a Ga vacancy near the interface of Al2O3 on GaN(0001) (1.6 Å into the GaN from interface 2, the N face, (000-1), of GaN against Al2O3, at a site bonded to 4 N) was studied in r2SCAN (remark: one site in one model; a metastable level in HSE06; the defect moves or rebonds away from this site; the same calculation in HSE06 missed its lab check), where its transition level above valence band of GaN (+2/+1) equals 1.07 eV, its transition level above valence band of GaN (+2/0) equals 0.74 eV and its transition level above valence band of GaN (+1/0) equals 0.41 eV. Within r2SCAN+rVV10, the reaction C4H10O3P* + H* → BuPO3H2 at a full inhibitor layer of butylphosphonic acid (bound by BuPO3H2 + OH* → PC4H10O3* + H2O; 5.4 per nm²) on a-Al₂O₃ (7.2 OH/nm²) (lateral cell area: 1.11 nm²) (remark: one patch of a glass that a learned potential made; the slab has a lower form) is found to have a Bader charge of the reacting Al atom at the transition state of 2.62 e and a Bader charge of the reacting H atom at the transition state of 0.65 e.